Simulation summary

[r²SCAN] trigonal yttrium copper selenide (YCuSe2) (P3m1, No. 156): density ρ = 5.58 g/cm³, energy relative to competing phases = 12 meV per atom, atomization energy per atom = 4.69 eV atom⁻¹ [expt.: YCuSe2 (trigonal, P-3): density = 5.57 g/cm³ (X-ray)]
[r²SCAN+U] monoclinic CoLi4O6Te (C2, No. 5): density ρ = 4.61 g/cm³, energy relative to competing phases = -23 meV per atom
[r²SCAN] TaNiBe (Cmcm): density ρ = 11.49 g/cm³, atomization energy per atom = 5.76 eV atom⁻¹, N(EF) = 0.674 per eV per atom
[r²SCAN+rVV10] trigonal ScSe3Si (P-31m, No. 162): density ρ = 4.22 g/cm³, energy relative to competing phases = 1 meV per atom, atomization energy per atom = 4.64 eV atom⁻¹
[r²SCAN] monoclinic BC5Na (Pm, No. 6): density ρ = 2.02 g/cm³
[r²SCAN+rVV10] tetragonal lithium magnesium telluride (Li2Mg3Te4) (I-42m, No. 121), non-spin-polarized: density ρ = 3.65 g/cm³, atomization energy per atom = 3.06 eV atom⁻¹
[r²SCAN] hexagonal cesium potassium oxide (Cs3KO) (P63/mmc, No. 194): density ρ = 2.22 g/cm³, energy relative to competing phases = 20 meV per atom, atomization energy per atom = 1.84 eV atom⁻¹, N(EF) = 0.13 per eV per atom
[r²SCAN+rVV10] tetragonal sodium lithium aluminum fluoride (NaLi2AlF6) (P42/n, No. 86): density ρ = 3.09 g/cm³, energy relative to competing phases = 5 meV per atom, atomization energy per atom = 4.82 eV atom⁻¹
[r²SCAN] triclinic B2BaBe2O6 (P-1, No. 2): density ρ = 3.68 g/cm³, energy relative to competing phases = 54 meV per atom, atomization energy per atom = 6.45 eV atom⁻¹
[GGA-PBE] cubic intermetallic GdMg3 (Pm-3m, No. 221): density ρ = 3.70 g/cm³, atomization energy per atom = 2.12 eV atom⁻¹, N(EF) = 1.11 per eV per atom
[r²SCAN] orthorhombic intermetallic Pd2AgSn6 (Immm, No. 71): density ρ = 8.08 g/cm³, energy relative to competing phases = 51 meV per atom, atomization energy per atom = 3.58 eV atom⁻¹, N(EF) = 0.38 per eV per atom
[r²SCAN] monoclinic cesium nickel oxide (Cs6Ni2O7) (C2/m, No. 12): density ρ = 4.86 g/cm³, atomization energy per atom = 3.44 eV atom⁻¹
[r²SCAN+U] monoclinic iron vanadium oxide (Fe2VO5) (C2/c, No. 15): density ρ = 4.90 g/cm³, energy relative to competing phases = 26 meV per atom
[r²SCAN+U] CoFeVO4 (Imma): density ρ = 5.08 g/cm³, energy relative to competing phases = 9 meV per atom
[r²SCAN] orthorhombic BrNSi (Pca21, No. 29): density ρ = 3.48 g/cm³, energy relative to competing phases = 7 meV per atom, atomization energy per atom = 4.72 eV atom⁻¹
[GGA-PBEsol] Zr4CoNi5Sn4 (P-42m): density ρ = 8.48 g/cm³, N(EF) = 0.47 per eV per atom